Computed values

PBEsol run on oxygen-deficient antipolar Pbca Hf0.5Zr0.5O2 with cation fractions of 12.5% La and 6.25% Ce compensated by vacancies at 3.12% of the oxygen positions, fully relaxed, single Hf13Zr13La4Ce2O62 SQS (remark: not checked against measurements; the antipolar phase is strongly distorted) finished: pseudocubic lattice parameter, shortest axis = 5.142 Å, length of the middle pseudocubic axis = 5.168 Å, length of the longest pseudocubic cell edge = 5.258 Å
r2SCAN+rVV10 run on tetragonal (P42/nmc) phase of HfO2 doped with Y on 12.5% of cation sites, with 3.12% of the O sites vacant for charge compensation, Hf28Y4O62 SQS supercell, one configuration, matched to the polar phase's (111) plane at 0% biaxial strain, own lowest-energy orientation (remark: not checked against measurements; the tetragonal cell is distorted, and is tetragonal only on average) finished: pseudocubic lattice parameter, shortest axis = 5.115 Å, length of the middle pseudocubic axis = 5.119 Å, length of the longest pseudocubic cell edge = 5.120 Å
HSE06 run on N-substituted t-phase ZrO2 (space group P42/nmc), 6.25% of anion sites N, 3.12% of O sites vacant for charge compensation, Zr32O58N4 supercell, cell shape and volume relaxed to zero stress (remark: not checked against measurements) finished: pseudocubic lattice parameter, shortest axis = 5.075 Å, length of the middle pseudocubic axis = 5.087 Å, length of the longest pseudocubic cell edge = 5.159 Å
r2SCAN+rVV10 run on non-polar orthorhombic (Pbcn) Hf0.5Zr0.5O2 with In on 12.5% of the cation sites and Ta on 12.5% of the cation sites, stress-free, one quasi-random Hf12Zr12In4Ta4O64 cell (remark: not checked against measurements) finished: pseudocubic lattice parameter, shortest axis = 4.916 Å, length of the middle pseudocubic axis = 5.206 Å, length of the longest pseudocubic cell edge = 5.717 Å